r²SCAN gives Sr$_4$SnS$_5$ (No. 166) (remark: without LO-TO splitting) a top zone-centre optical mode of 280 cm-1.